Computed values

| Formula | Symmetry | Case | Method | Calculated bandgap [eV] |
|---|---|---|---|---|
| Ta$_2$VAlN$_2$ | P4/nmm | - | DFT-HSE06 | 0.00 |
| Cs$_3$RbPd$_2$Te$_4$ | C2 | - | DFT-r2SCAN | 0.98 |
| Lu$_2$NBi | P4/nmm | lattice fixed to that of La$_2$NBi | r2SCAN+SOC | 0.00 |
| ordered Ba$_{0.5}$Sr$_{0.5}$Te | R3m | - | sX-LDA | 2.07 |